DFT results

HfTiC2 in P4/mmm, F substituting for C (next to 2 Hf and 4 Ti), 1 in 16 / DFT-PBEsol / density of states within about 0.4 eV of the Fermi level 0.231 states/eV per atom
trigonal Zr4Al2CN in #164, neutral V_N center, 32-atom cell / rev-vdW-DF2 / density of states within about 0.4 eV of the Fermi level 0.505 states/eV per atom
cubic Cr3Ga in #223, Si_Ga center, 1 in 8 / DFT-PBEsol / density of states within about 0.4 eV of the Fermi level 0.659 states/eV per atom
monoclinic Hf5N5S2 in #12 / DFT-r2SCAN / density of states within about 0.4 eV of the Fermi level 0.087 states/eV per atom